Calculations on a surface Zn atom (bonded to 3 O, and to Cl of the adsorbate; 1.7 Å below the adsorbate-free surface's top heavy atom) beside reacted BCl3 (split into BCl2 (on O and Zn) and Cl (on Ga)) on bare a-InGaZnO$_4$ (surface concentration Γ = 0.86 nm⁻²) with HSE06 ΔSCF on r2SCAN+rVV10 geometries (remark: its lab check passed, but had no case like this; one small patch, and a learned potential made the glass; other products may be lower) yield a binding energy offset of the zinc 2p3/2 photoemission peak from the substrate's own peak of 0.55 eV.